{"compound": "perovskite-type SrZrO3 in which 1 Sr are replaced by Bi and 1 Sr by K, per 8 formula units", "system": "most stable of the configurations tested, unstressed, P1 space group", "method": "r2SCAN+rVV10", "remark": "not checked against measurements; functionals give different space groups", "effective number of nearest neighbors around Bi": 5.7, "largest deviation of Bi from its ideal lattice site [angstrom]": 0.47, "mean K–X distance (X = bonded atom) [angstrom]": 2.856, "shortest K bond length [angstrom]": 2.626, "effective number of nearest neighbors around K": 9, "largest deviation of K from its ideal lattice site [angstrom]": 0.08}